Calculated properties

At the CCSD(T)//ωB97X-D3(BJ) level, the gas-phase dissociative electron attachment e⁻ + V(iPr)Cl3 → V(iPr)Cl2 + Cl⁻ (remark: not checked against measurements; some of this molecule's thresholds have a large triples correction) shows a thermochemical threshold energy at 0 K of 0.04 eV.

According to r²SCAN-D4//ωB97X-D3(BJ), the gas-phase dissociative electron attachment e⁻ + NiH(dmamp) → NiH + dmamp⁻ (dmamp: 1-dimethylamino-2-methyl-2-propoxo) (remark: not checked against measurements) has a thermochemical threshold energy at 0 K of 2.05 eV.

At the ωB97M-V//ωB97X-D3(BJ) level, the gas-phase dissociative ionization e⁻ + Hf(iPr)(NMe2)3 → Hf(iPr)(NMe2)2 + NMe2⁺ (rearranged) + 2 e⁻ (remark: not checked against measurements) shows a thermochemical threshold energy at 0 K of 10.08 eV.

According to r²SCAN-D4//ωB97X-D3(BJ), the gas-phase dissociative ionization e⁻ + Sb(NEtMe)2(OH) → Sb(NEtMe)2⁺ + OH + 2 e⁻ (remark: not checked against measurements) has a thermochemical threshold energy at 0 K of 9.38 eV.

At the B2GP-PLYP-D3(BJ)//ωB97X-D3(BJ) level, the gas-phase ion-pair formation e⁻ + SnH(NMe2)2 → SnH(NMe2)⁻ + NMe2⁺ (rearranged) + e⁻ (remark: not checked against measurements) shows a thermochemical threshold energy at 0 K of 6.18 eV.

According to CCSD(T)//ωB97X-D3(BJ), the gas-phase ion-pair formation e⁻ + PdCp(OH) → Pd(OH)⁻ + Cp⁺ + e⁻ (remark: not checked against measurements; a ground state's spin is unsure) has a thermochemical threshold energy at 0 K of 9.32 eV.

According to B2GP-PLYP-D3(BJ)//ωB97X-D3(BJ), the gas-phase dissociative ionization e⁻ + CoCp(SMe2) → CoCp⁺ + Me2S + 2 e⁻ (remark: not checked against measurements) has a thermochemical threshold energy at 0 K of 8.59 eV.

At the CCSD(T)//ωB97X-D3(BJ) level, the gas-phase dissociative electron attachment e⁻ + IrCp(PH3) → IrCp⁻ + PH3 (remark: not checked against measurements) shows a thermochemical threshold energy at 0 K of 1.15 eV.

According to r²SCAN-D4//ωB97X-D3(BJ), the gas-phase dissociative ionization e⁻ + LaH(OEt)2 → La(OEt)2 + H⁺ + 2 e⁻ (remark: not checked against measurements) has a thermochemical threshold energy at 0 K of 16.28 eV.

At the PBE0-D3(BJ)//ωB97X-D3(BJ) level, tert-butyl anion formation by dissociative electron capture on gas-phase Nb(tBu)F4, with neutral NbF4 (remark: not checked against measurements) shows a thermochemical threshold energy at 0 K of 2.13 eV.

At the B2GP-PLYP-D3(BJ)//ωB97X-D3(BJ) level, the gas-phase ion-pair formation e⁻ + MnCp(CO)2(NH3) → MnCp(CO)2⁻ + NH3⁺ + e⁻ (remark: not checked against measurements; the double hybrid and the other functionals disagree; spin-contaminated) shows a thermochemical threshold energy at 0 K of 10.88 eV.

At the CCSD(T)//ωB97X-D3(BJ) level, the gas-phase dissociative ionization e⁻ + InCl3(NCMe) → InCl2(NCMe)⁺ + Cl + 2 e⁻ (NCMe: acetonitrile) (remark: not checked against measurements) shows a thermochemical threshold energy at 0 K of 10.67 eV.

According to CCSD(T)//ωB97X-D3(BJ), the gas-phase dissociative ionization e⁻ + P(OEt)3 → P(OEt)2 + OEt⁺ (rearranged) + 2 e⁻ (remark: not checked against measurements) has a thermochemical threshold energy at 0 K of 10.34 eV.

According to CCSD(T)//ωB97X-D3(BJ), the gas-phase dissociative ionization e⁻ + PMe2(tBu) → PMe(tBu) + CH3⁺ + 2 e⁻ (remark: not checked against measurements) has a thermochemical threshold energy at 0 K of 12.92 eV.

At the CCSD(T)//ωB97X-D3(BJ) level, the gas-phase ion-pair formation e⁻ + AcOnBu → nBu⁺ (rearranged) + OAc⁻ + e⁻ (parent molecule: butyl acetate) (remark: not checked against measurements) shows a thermochemical threshold energy at 0 K of 7.73 eV.

At the r²SCAN-D4//ωB97X-D3(BJ) level, the gas-phase dissociative ionization e⁻ + HfCl3(hmds) → HfCl2(hmds)⁺ (rearranged) + Cl + 2 e⁻ (hmds: bis(trimethylsilyl)amido) (remark: not checked against measurements) shows a thermochemical threshold energy at 0 K of 10.64 eV.

According to r²SCAN-D4//ωB97X-D3(BJ), the gas-phase ion-pair formation e⁻ + Zr(vinyl)(NMe2)3 → Zr(vinyl)(NMe2)2⁺ + NMe2⁻ + e⁻ (remark: not checked against measurements) has a thermochemical threshold energy at 0 K of 8.46 eV.

According to ωB97M-V//ωB97X-D3(BJ), the gas-phase ion-pair formation e⁻ + Ge(NMe2) → Ge⁻ + NMe2⁺ (rearranged) + e⁻ (remark: not checked against measurements) has a thermochemical threshold energy at 0 K of 7.73 eV.

According to CCSD(T)//ωB97X-D3(BJ), dissociative electron ionisation of an isolated MoCl5(NH2) molecule into MoCl4(NH2)⁺, atomic chlorine and 2 outgoing electrons (remark: not checked against measurements; some of this molecule's thresholds have a large triples correction) has a thermochemical threshold energy at 0 K of 10.12 eV.

At the CCSD(T)//ωB97X-D3(BJ) level, the gas-phase dissociative electron attachment e⁻ + TaMeCl4 → TaMeCl3⁻ + Cl (remark: not checked against measurements; a ground state's spin is unsure) shows a thermochemical threshold energy at 0 K of 2.44 eV.

According to PBE0-D3(BJ)//ωB97X-D3(BJ), the gas-phase dissociative electron attachment e⁻ + W(O)Et4 → WEt4⁻ (rearranged) + O (remark: not checked against measurements) has a thermochemical threshold energy at 0 K of 6.33 eV.

According to CCSD(T)//ωB97X-D3(BJ), the gas-phase dissociative electron attachment e⁻ + Hdmamp → (CH3)2NCHC(CH3)2OH + H⁻ (parent molecule: 1-dimethylamino-2-methyl-2-propanol) (remark: not checked against measurements) has a thermochemical threshold energy at 0 K of 3.22 eV.

According to CCSD(T)//ωB97X-D3(BJ), the gas-phase dissociative ionization e⁻ + GeMe3(NHMe) → GeMe3 + NHMe⁺ (rearranged) + 2 e⁻ (remark: not checked against measurements) has a thermochemical threshold energy at 0 K of 9.54 eV.

At the PBE0-D3(BJ)//ωB97X-D3(BJ) level, the gas-phase dissociative electron attachment e⁻ + TeCl(NHtBu) → Te(NHtBu)⁻ + Cl (remark: not checked against measurements) shows a thermochemical threshold energy at 0 K of 1.28 eV.

According to CCSD(T)//ωB97X-D3(BJ), the gas-phase dissociative ionization e⁻ + Si(CH2tBu)Cl3 → Si(CH2tBu)Cl2⁺ + Cl + 2 e⁻ (remark: not checked against measurements) has a thermochemical threshold energy at 0 K of 11.63 eV.

At the CCSD(T)//ωB97X-D3(BJ) level, the gas-phase dissociative ionization e⁻ + MgCl(NEtMe) → MgCl + NEtMe⁺ (rearranged) + 2 e⁻ (remark: not checked against measurements) shows a thermochemical threshold energy at 0 K of 8.25 eV.

According to PBE0-D3(BJ)//ωB97X-D3(BJ), the gas-phase dissociative ionization e⁻ + SeCl(NEt2) → SeCl + NEt2⁺ (rearranged) + 2 e⁻ (remark: not checked against measurements) has a thermochemical threshold energy at 0 K of 7.43 eV.

According to r²SCAN-D4//ωB97X-D3(BJ), the gas-phase dissociative ionization e⁻ + TeH(NEt2) → Te(NEt2) + H⁺ + 2 e⁻ (remark: not checked against measurements) has a thermochemical threshold energy at 0 K of 15.99 eV.

According to r²SCAN-D4//ωB97X-D3(BJ), the gas-phase ion-pair formation e⁻ + Hf(NMe2)3(O2CH) → Hf(NMe2)2(O2CH)⁺ + NMe2⁻ + e⁻ (remark: not checked against measurements) has a thermochemical threshold energy at 0 K of 8.68 eV.

At the CCSD(T)//ωB97X-D3(BJ) level, the gas-phase dissociative electron attachment e⁻ + SiF3(NHtBu) → SiF2(NHtBu) + F⁻ (remark: not checked against measurements) shows a thermochemical threshold energy at 0 K of 3.75 eV.

According to B2GP-PLYP-D3(BJ)//ωB97X-D3(BJ), the gas-phase dissociative electron attachment e⁻ + HfH(NMe2)2 → Hf(NMe2)2 + H⁻ (remark: not checked against measurements) has a thermochemical threshold energy at 0 K of 2.40 eV.

At the ωB97M-V//ωB97X-D3(BJ) level, the gas-phase dissociative electron attachment e⁻ + ScCl2(NHtBu) → ScCl2 + NHtBu⁻ (remark: not checked against measurements; unsure, as CCSD(T) disagrees) shows a thermochemical threshold energy at 0 K of 3.39 eV.